At the r2SCAN level, Cs1 Mn5 Se8 (space group C2/m) shows a magnetisation of 0.72 T and a spin polarisation at Fermi level of 100 %. At the r2SCAN level, Al1 Cr1 Ir2 (space group P4/mmm) shows a field gradient Vzz (Cr) of -1.64 ×10²¹ V/m², a field gradient's asymmetry (Cr) of 0.00, a quadrupole coupling size (Cr) of 5.95 MHz, a highest NQR line (Cr) of 2.98 MHz, a field gradient Vzz (Al) of -0.65 ×10²¹ V/m² and a field gradient's asymmetry (Al) of 0.00. According to r2SCAN, Cs2 K1 O5 Pu1 (space group Immm) has an electron mass (along a) of 2.0 m_e and an electron mass (along b) of 23 m_e. At the r2SCAN level, Ga2 Rh1 Ru1 Y1 (space group I$\bar{4}$m2) shows a states at the Fermi level per eV per atom of its element (Y 4d) of 0.24, a states at the Fermi level per eV per atom of its element (Ru 4d) of 0.25, a states at the Fermi level per eV per atom of its element (Rh 4d) of 0.13, a states at the Fermi level per eV per atom of its element (Ga 4s) of 0.015 and a states at the Fermi level per eV per atom of its element (Ga 4p) of 0.25. At the r2SCAN level, HoMgSn (space group I4/mmm) shows an electrons per atom (filled shells, Ho 5d) of 2.3, a band centre from the Fermi level (filled shells, Ho 5d) of -1.80 eV, an electrons per atom (filled shells, Sn 5s) of 1.4, a band centre from the Fermi level (filled shells, Sn 5s) of -7.52 eV, an electrons per atom (filled shells, Sn 5p) of 3.5 and a band centre from the Fermi level (filled shells, Sn 5p) of -2.17 eV. According to r2SCAN, Ba2 Ca3 Sr2 (space group R$\bar{3}$m) has a mean Bader basin volume (Ba) of 48.2 Å³, a mean Bader basin volume (Sr) of 35.9 Å³ and a mean Bader basin volume (Ca) of 65.9 Å³. At the r2SCAN level, Ba2 P1 Pd4 Sb3 (space group P$\bar{4}$m2) shows an absorption of a small sphere in water (400 to 700 nm) of 28 μm²/μm³ and an absorption of a small sphere in water (700 to 1350 nm) of 7.1 μm²/μm³. At the r2SCAN+U+rVV10 level, Br8 Fe2 Hg1 (space group C2/m) shows a largest spin moment within a sphere of 3.85 μB. At the r2SCAN level, Ba6 H8 S1 (space group R$\bar{3}$) shows a plasma frequency of 0.87 eV, a rms Fermi velocity of 2.66 ×10⁵ m/s, a resistivity times mean free path of 184 ×10⁻¹⁶ Ω m², a lowest plasma frequency of 0.23 eV, a highest plasma frequency of 1.06 eV and a resistivity times mean free path along best axis of 128 ×10⁻¹⁶ Ω m². According to r2SCAN, Rh1 Sc1 Y1 (space group Pnma) has an absorption of a small sphere in water (400 to 700 nm) of 15 μm²/μm³ and an absorption of a small sphere in water (700 to 1350 nm) of 5.5 μm²/μm³. At the r2SCAN+rVV10 level, γ-glycine (C2H5O2N) (space group P31) shows a shear modulus of 15.0 GPa, a Young's modulus of 38.9 GPa, a Poisson ratio of 0.30, a density of 1.67 g/cm³, a hydrostatic bulk modulus of 31.2 GPa and a universal anisotropy index of 1.3. At the r2SCAN level, Ag1 Na3 Pu2 S6 (space group C2/m) shows a site moments (Ag) of -0.04 μB and a site moments (Pu) of 4.06 μB.